crystal & symmetry & functional & result \\
\hline
Li$_{2}$BiInS$_{4}$ & C2/c, #15 & r²SCAN & density 4.77 g/cm³; energy above competing phases 47 meV/atom; cohesive energy 3.40 eV/atom \\
YAl3C3 & P63/mmc & r2SCAN+rVV10 & net magnetic moment 0.00 μB/atom \\